Calculated properties

Within PET-OMat-S+D3(BJ) (machine-learned potential), an ultrathin sheet of ordered SnPtS₃.₅Se₀.₅ (space group No. 8) (1-layer slab) is found to have a cleaving energy of 0.37 J/m2.
Within DFT-LDA, a sheet of CuSnO2 (space group P4mm) (2 layers) (remark: doubtful) is found to have a cleaving energy of 0.22 J/m2.
A sheet of CuTe2Cl (space group P21/c) (1 layer) was studied in PBE+D3(BJ), where its cleaving energy equals 0.43 J/m2.
A sheet of MoTeSe (space group C2/m) (1 layer) was studied in DFT-LDA, where its cleaving energy equals 0.23 J/m2.
Within PBE+D3(BJ), an ultrathin sheet of As₂S₃ (space group No. 14) (layer count 2) is found to have a cleaving energy of 0.41 J/m2.
Within DFT-LDA, an ultrathin sheet of 2H-PbI₂ (1-layer slab) is found to have a cleaving energy of 0.17 J/m2.
Within PET-OMat-S+D3(BJ) (machine-learned potential), an ultrathin sheet of CuGaI₄ (space group No. 12) (layer count 3) is found to have a cleaving energy of 0.31 J/m2.
Within PBE+D3(BJ), an ultrathin sheet of WSSe (space group No. 160) (layer count 2) is found to have a cleaving energy of 0.63 J/m2.